{"compound": "HfZr3C3N", "space_group": "R3m", "system": "W-on-Hf substitution, 1 in 4", "method": "GGA-PBE", "N(E) within ~0.4 eV of EF [states/eV per atom]": 0.229}
{"compound": "LiMg2(10-10) surface", "space_group": "R32", "system": "7.9 Å film", "method": "PET-MAD-S 1.6 (machine-learned potential)", "E_surf [J/m²]": 0.74}
{"compound": "zinc-blende CdS", "space_group": "F-43m", "system": "(110) surface, 6.3 Å film", "method": "PBE+D3(BJ)", "remark": "doubtful: it includes the strain energy of another functional's geometry", "E_surf [J/m²]": 0.57}
{"compound": "NiCuAl(110) surface", "space_group": "I4mm", "system": "8.2 Å film", "method": "GGA-PBEsol", "computed electronic band gap [eV]": 0.00}
{"compound": "Si2GeN4", "space_group": "P21/m", "system": "C-on-N substitution (site 3 of 4), 1 in 16", "method": "GGA-PBE", "substitution energy [eV]": 2.94}
{"compound": "ZrNbN2", "space_group": "Pmma", "system": "neutral C interstitial, 32-atom cell, from the pure elements", "method": "GGA-PBEsol", "energy of formation [eV]": 4.70}
{"compound": "CoNiGeSi", "space_group": "P21", "method": "GGA-PBEsol", "cell volume per atom [A^3/atom]": 11.5}
{"compound": "ZrTaSi4", "space_group": "F222", "system": "(110) surface, 8.5 Å film", "method": "GGA-PBE", "E_vac − EF [eV]": 4.24}